First-principles data

Formula & Symmetry & System & Theory & Remark & Result \\
\hline
FeIr3 & #221 & - & r²SCAN & - & total magnetic moment per atom 0.00 μB/atom \\
Ti5CN4 & #166 & - & r²SCAN & without LO-TO splitting & ω_max(Γ) 676 cm⁻¹ \\
Cs4Pa3US12 & #229 & at 300 K & r2SCAN+rVV10 & - & median mean free path of heat-carrying phonons 15 nm; median velocity of the phonons responsible for heat conduction 2.4 km s⁻¹; median lifetime of heat-carrying phonons 6.3 ps \\
SrNbO3 & Pnma & at 600 K & r²SCAN & - & cubic anharmonicity of the forces at classical thermal amplitudes as a percentage of the harmonic term 20; four-phonon percentage of the total scattering rate of heat-carrying phonons 20; tunnelling contribution as a percentage of thermal conductivity 23 \\
half-Heusler FeZrTe & - & - & HSE06 + spin-orbit coupling & - & intrinsic carrier concentration at 900 K 1.2e+16 cm^-3 \\
ZrS3 & Cmcm & - & r2SCAN and r2SCAN+rVV10 & - & highest polar LO phonon frequency 533 cm⁻¹ \\
GdCuO2 & P63/mmc & - & r²SCAN & - & r.m.s. amplitude of thermal vibration of Gd along the c-axis at T = 298 K 0.119 Å; rms vibrational amplitude of gadolinium in a direction perpendicular to c at 298 K 0.069 Å; r.m.s. amplitude of thermal vibration of Cu along the c-axis at T = 298 K 0.079 Å; rms vibrational amplitude of copper in a direction perpendicular to c at 298 K 0.129 Å; r.m.s. amplitude of thermal vibration of O along the c-axis at T = 298 K 0.083 Å; rms vibrational amplitude of oxygen in a direction perpendicular to c at 298 K 0.094 Å \\
SrAu2GeS4 & I222 & - & r2SCAN+rVV10 and r2SCAN & - & stiffness coefficient c44 4.4 GPa; stiffness coefficient c55 13.8 GPa; stiffness coefficient c66 8.9 GPa \\
MgTiN2 & #62 & at 300 K & r²SCAN & - & cubic anharmonicity of the forces at classical thermal amplitudes as a percentage of the harmonic term 13; four-phonon percentage of the total scattering rate of heat-carrying phonons 10; tunnelling contribution as a percentage of thermal conductivity 3 \\
AgNbS3 & #63 & at 300 K & r²SCAN & - & 50% thermal conductivity accumulation frequency 125 cm⁻¹; 90% thermal conductivity accumulation frequency 239 cm⁻¹ \\
Ca3Ga2N4 & C2/m & - & r²SCAN & - & averaged Ca self-IFC 137 N/m; averaged Ga self-IFC 248 N/m; averaged N self-IFC 180 N/m \\
Zr5TaSi4 & #83 & - & r²SCAN & - & r.m.s. amplitude of thermal vibration of Zr along the c-axis at T = 298 K 0.061 Å; rms vibrational amplitude of zirconium in a direction perpendicular to c at 298 K 0.058 Å; r.m.s. amplitude of thermal vibration of Ta along the c-axis at T = 298 K 0.069 Å; rms vibrational amplitude of tantalum in a direction perpendicular to c at 298 K 0.053 Å; r.m.s. amplitude of thermal vibration of Si along the c-axis at T = 298 K 0.066 Å; rms vibrational amplitude of silicon in a direction perpendicular to c at 298 K 0.063 Å \\
Rb2MgFeH6 & #164 & - & r²SCAN & - & averaged Rb self-IFC 31 N/m; averaged Mg self-IFC 153 N/m; averaged Fe self-IFC 392 N/m; averaged H self-IFC 71 N/m \\
rock-salt InTe & - & at 300 K & r2SCAN+rVV10 & - & median mean free path of heat-carrying phonons 9.8 nm; median velocity of the phonons responsible for heat conduction 1.8 km s⁻¹; median lifetime of heat-carrying phonons 4.5 ps \\
Pb5Zr4TiO15 & Cm & - & r²SCAN & - & stiffness coefficient c11 170 GPa; stiffness coefficient c12 71.4 GPa; stiffness coefficient c13 100 GPa; stiffness coefficient c22 232 GPa; stiffness coefficient c23 98.8 GPa; stiffness coefficient c33 203 GPa \\
Bi2MgO6 & #136 & - & r²SCAN & - & compressive thermal stress along a per unit temperature rise in a fixed cell at room temperature 2.2 MPa/K; thermal pressure coefficient along the b axis at room temperature 2.2 MPa/K; compressive thermal stress along c per unit temperature rise in a fixed cell at room temperature 3.0 MPa/K \\